Pt2Si3 [P63/mmc, no. 194] (biaxially strained by +2% in the (10-10) plane) was studied in PBEsol, where its density of states within about 0.2 eV of the Fermi level equals 0.301 states/eV per atom, its energy relative to the unstrained cell equals 9.259 meV/atom and its mean in-plane stress, positive in tension equals 4.741 GPa.
Ba2IrAu [R3m, no. 160] was studied in PBEsol, where its density of states within about 0.2 eV of the Fermi level equals 0.663 states/eV per atom and its mean Fermi velocity equals 2.397 10⁵ m/s.
CoPt7 [Fm-3m, no. 225] (biaxially strained by -1% in the (001) plane) was studied in LDA (remark: doubtful), where its density of states within about 0.2 eV of the Fermi level equals 1.425 states/eV per atom and its magnetocrystalline anisotropy (positive for an easy axis) equals 0.012 meV/atom.
AsS2 [P-3m1, no. 164] was studied in r2SCAN, where its density of states within about 0.2 eV of the Fermi level equals 0.479 states/eV per atom.
Within TPSS, L10 FeNi [P4/mmm] is found to have a density of states within about 0.2 eV of the Fermi level of 0.574 states/eV per atom, a mean Fermi velocity of 5.222 10⁵ m/s, a spin polarisation near the Fermi level of -48.65 % and a largest spin moment on one atom of 2.735 μB. Experimentally, Fe0.5Ni0.5 (alloy, Fm-3m) has an ordered moment of 2.54 μB (single crystal, for Fe, 300 K, disordered, neutron scattering).
Within LDA+SOC, MnFe2Si [Fm-3m] (+1.5% biaxial strain in the (001) plane) is found to have a density of states within about 0.2 eV of the Fermi level of 0.947 states/eV per atom, a largest spin moment on one atom of 2.329 μB and a largest orbital moment on one atom, in size of 0.017 μB.
Within r2SCAN, LaYTi2O6 [P4/mmm, no. 123] is found to have a density of states within about 0.2 eV of the Fermi level of 0.411 states/eV per atom.
Gd2PdAl4Si2 [I4/mmm, no. 139] was studied in PBEsol, where its density of states within about 0.2 eV of the Fermi level equals 0.408 states/eV per atom, its spin polarisation near the Fermi level equals -21.55 % and its largest spin moment on one atom equals 6.796 μB.
AgTlO2 [R-3m, no. 166] (+3.6% biaxial strain in (11-20), no Poisson relaxation) was studied in PBEsol, where its density of states within about 0.2 eV of the Fermi level equals 0.276 states/eV per atom, its mean Fermi velocity equals 2.269 10⁵ m/s, its energy relative to the unstrained cell equals 31.09 meV/atom and its mean in-plane stress, positive in tension equals 8.113 GPa.
Within PBEsol, TiNi3SiGe [P-6m2, no. 187] (under 2 GPa) is found to have a density of states within about 0.2 eV of the Fermi level of 0.706 states/eV per atom.
PdCu2Cd2 [R-3m, no. 166] was studied in PBEsol, where its density of states within about 0.2 eV of the Fermi level equals 0.305 states/eV per atom, its elastic constant C11 equals 187.5 GPa, its elastic constant C12 equals 107.2 GPa, its elastic constant C13 equals 89.74 GPa, its elastic constant C33 equals 171.4 GPa and its elastic constant C44 equals 14.65 GPa.
Ni3Fe [Pmmm, no. 47] was studied in LDA, where its density of states within about 0.2 eV of the Fermi level equals 1.120 states/eV per atom, its mean Fermi velocity equals 2.509 10⁵ m/s, its spin polarisation near the Fermi level equals -51.17 %, its largest spin moment on one atom equals 2.466 μB and its energy relative to the Pm-3m structure equals 24.04 meV/atom. Measurements on Ni3Fe (Cu3Au type, Pm-3m) find an ordered moment of 2.99 μB (for Fe, ordered state).
Within rSCAN, V5Mo3 [P4/mmm] is found to have a density of states within about 0.2 eV of the Fermi level of 1.038 states/eV per atom.
trinickel tetraselenide [R-3m, no. 166] was studied in rev-vdW-DF2, where its density of states within about 0.2 eV of the Fermi level equals 0.448 states/eV per atom.
Within LDA, Nb3Cr2Mo3 [Immm, no. 71] is found to have a density of states within about 0.2 eV of the Fermi level of 0.588 states/eV per atom.
VRu3 [Pm-3m, no. 221] was studied in PBEsol+SOC, where its density of states within about 0.2 eV of the Fermi level equals 1.159 states/eV per atom, its mean Fermi velocity equals 4.409 10⁵ m/s, its shear modulus (Hill average) equals 154.0 GPa, its Young's modulus (Hill average) equals 395.7 GPa, its elastic constant C11 equals 445.9 GPa and its elastic constant C12 equals 235.9 GPa.